First-principles data

| Compound | Symmetry | Case | Method | Remark | Theoretical E_gap [eV] | expt. |
|---|---|---|---|---|---|---|
| MnPtF6 | R-3 | (10-10) surface, 7.6 Å film | PBEsol+DMFT | not the ground state | 0.00 | - |
| (11-20) Ti2Ni3Cu surface | P-3m1 | 4.1 Å thick layer | TASK | - | 0.00 | - |
| Ta6Mo5Co | Immm | (001) surface, 13.5 Å film | HSE | - | 0.00 | - |
| Sb2Se3 | P21/c | two-dimensional crystal, 1-layer slab | HSE06+D3(BJ) | - | 2.00 | bulk Sb2Se3 (orthorhombic, Pnma): band gap 1.2 eV |